{"formula": "amorphous Hf₄₁Si₁₁N₄₈ with one Hf atom replaced by Ge", "case": "averaged over sites", "xc": "RPBE on r2SCAN geometries", "remark": "not checked against measurements; a learned potential made the glass; some hops differ from the host atom's; sites were chosen for an easy hop of the host's atom", "binding energy to a neighbouring Hf vacancy (positive if they attract) [eV]": -0.39, "activation energy of the vacancy hop relative to Hf's own (barrier difference less binding) [eV]": -0.85}